| compound | space group | method | result |
|---|---|---|---|
| C8H10N8O4Zn2 | C2/c | r2SCAN+rVV10 | average Zn Bader charge 1.29 e; average C Bader charge 1.11 e; average O Bader charge -1.27 e; average N Bader charge -1.11 e; average H Bader charge 0.25 e |
| AgFeGe$_{2}$O$_{6}$ | C2/c, #15 | r2SCAN+U | average Ag Bader charge 0.71 e; average Fe Bader charge 1.99 e; average Ge Bader charge 2.50 e; average O Bader charge -1.28 e |
| CaYZnIn | F-43m | r2SCAN meta-GGA | average Ca Bader charge 1.31 e; average Y Bader charge 1.46 e; average Zn Bader charge -1.07 e; average In Bader charge -1.70 e |
| SrLaSn$_{6}$ intermetallic | R-3m, #166 | r2SCAN meta-GGA | average Sr Bader charge 1.32 e; average La Bader charge 1.38 e; average Sn Bader charge -0.45 e |